At the r²SCAN0 level, RbKCu2H4 (F-43m) shows a calculated minimum vertical band gap of 4.802 eV.
According to HSE06, M-Nb2O5 (I4/mmm, tetragonal) (+1% uniaxial strain along [110]) has a me* of 0.53 m_0. Experimentally, unstrained Nb2O5 (phase not stated) has an electron mass of 3 m_e (density-of-states).
According to HSE06, Na2Sb2SeS3 (Pm) has a cell volume per atom of 24.1 A^3/atom.
At the r2SCAN level, ordered MgTe0.2Se0.8 (Immm, orthorhombic) (+1% biaxial strain in the (100) plane) (remark: doubtful) shows a me* of 0.30 m_0.